First-principles data

Hf2NbC3 in P-3m1 by r2SCAN => cell volume per atom 12.0 Å³/atom
La3CuSnSe3 in Cc by HSE06 => calculated VBM–CBM gap 0.68 eV
Na3As in Fm-3m by HSE06 => calculated VBM–CBM gap 0.93 eV
ZnSnAs2 in P-4m2, face: (0 0 1) by r2SCAN+rVV10 => mean surface energy of the equilibrium morphology 0.82 J m⁻², Wulff area ratio A_{hkl}/A_total for the dominant form 31 %, ECS flatness 1.2, crystal elongation from the Wulff construction 1, Wulff shape sphericity Ψ 0.96, formation energy ΔE_f for a 5 nm crystallite -0.087 eV per atom
(001)-oriented inverse spinel NiFe2O4 surface in P4122 by r2SCAN (remark: may be polar) => surface energy γ 1.55 J m⁻²
(100)-oriented ordered MgTe0.5S0.5 surface in Pna21 by r2SCAN+rVV10 => surface energy γ 0.55 J m⁻²
MnCoAs2 in P-3m1 by r2SCAN => magnetic moment per atom 1.07 μ_B/atom
Sr14Ni7O27 in P321 by r2SCAN => formation energy -2.25 eV per atom
LiCuGa2O4 in P21 by HSE06 => calculated smallest direct gap 1.51 eV, calculated band gap including spin-orbit coupling 1.43 eV, volumetric mass density 4.98 g cm⁻³, signed distance to the hull of all other phases (positive above) 69 meV per atom
Te7O6F30 in P-1 by G₀W₀@r2SCAN (with r2SCAN's spin-orbit coupling added) => calculated lowest direct G₀W₀ quasiparticle gap including SOC 6.49 eV, calculated difference between the direct and fundamental band gaps (G0W0+SOC) 0.01 eV
Ag7Ga6Te13 in C2 by r2SCAN => modulus of rigidity (G) 15 GPa, Young's modulus 41 GPa
Li2GdScNb20O32 in P1 by r2SCAN (remark: the magnetic order is undecided) => largest local moment 6.86 Bohr magnetons, μ_0M 0.11 T, magnetic energy difference ΔE = E_other − E_FM (lowest-energy other order) 0.0 meV per magnetic atom
La2LuZr4S10 in C2/m by r2SCAN => volumetric mass density 5.18 g cm⁻³, signed distance to the hull of all other phases (positive above) 26 meV per atom, E_coh 5.91 eV per atom, total DOS at the Fermi energy 0.19 per eV per atom
(11-22)-oriented LaOs2B2 surface in P6222 by r2SCAN+rVV10 => surface energy γ 2.10 J m⁻²
Ti4Sn15IrO39F in P1 by r2SCANh => magnetic moment per atom 0.00 μ_B/atom
(100)-oriented Mg5Bi2Te2 surface in P-4m2 by r2SCAN+rVV10 => surface energy γ 0.49 J m⁻²